Computed values

According to r²SCAN+rVV10, Cr1 Rb1 Te2 [R-3m] has a calculated band gap of 0.56 eV.
According to r²SCAN, Na1 Sb2 Sn2 [R-3m] has a net magnetic moment of 0.00 μB per atom.